Simulation summary

| crystal | space group | theory | CIELAB lightness | CIELAB a* | yellowness (b*) | CIELAB chroma C* |
|---|---|---|---|---|---|---|
| orthorhombic La6Ag5Zn | Immm | r²SCAN | 79 | -6 | 6 | 8 |
| hexagonal NiIr3 | P-6m2 | r²SCAN | 86 | -1 | 1 | 1 |
| monoclinic Mg7Zn2In2 | C2/m | r²SCAN | 94 | 0.00 | -1 | 1 |
| rhombohedral Cu2Au4AlSb | R-3m | r²SCAN | 87 | 1 | 7 | 7 |
| rhombohedral CaAg4ZnGa2 | R-3m | r²SCAN | 86 | 3 | 7 | 7 |
| monoclinic Sc4Bi2AsTe | P2/m | r2SCAN+rVV10 | 70 | -1 | -5 | 5 |
| monoclinic AgCuSe4 | P2/c | r²SCAN | 67 | -2 | -3 | 4 |
| hexagonal PbTaSe2 | P-6m2 | r²SCAN | 68 | -2 | 1 | 2 |
| CaY2Au3 | P4/mmm | r²SCAN | 73 | 11 | 20 | 23 |
| V3S2 | I4/mmm | r2SCAN+rVV10 | 73 | 2 | -1 | 3 |
| orthorhombic EuNiIn2 | Cmcm | r²SCAN | 76 | -1 | 0.00 | 1 |
| Pt5In3 | Cmmm | r²SCAN | 81 | -3 | 4 | 5 |